When TaRuAl2 (space group I-4m2) is calculated with WC, the density of states within about 0.2 eV of the Fermi energy is 0.456 states/eV per atom and the ⟨vF⟩ is 4.336 10⁵ m/s. When cadmium telluride is calculated with PBE, the theoretical lowest direct band-gap energy E_dir is 0.677 eV. Experimentally, CdTe (F-43m) has a band gap of 1.5 eV (sphalerite, at Γ).